{"formula": "Ca2WS5 (calcium tungsten sulfide)", "sg": "C2", "xc": "DFT (PBEsol)", "remark": "doubtful: two programs disagree under PBEsol", "CBM effective mass [m_0]": 1.53}
{"formula": "intermetallic ScZr4Mg", "sg": "Cmmm", "xc": "DFT (r2SCAN)", "mean density of states in a window of roughly ±0.2 eV centred on EF [states/eV per atom]": 1.171}
{"formula": "ordered Sn0.6Ge0.2Si0.2", "sg": "R3m", "case": "+3.6% shear strain between [1-100] and [0001]", "xc": "DFT (r2SCAN)", "average nearest-neighbor distance [Å]": 2.602, "shortest bond length from Si to its first coordination sphere [Å]": 2.405, "longest Si bond length in the first coordination shell [Å]": 2.664}
{"formula": "K2TiTeO6", "sg": "Fm-3m", "xc": "DFT (PBEsol)", "E_f [eV/atom]": -2.00}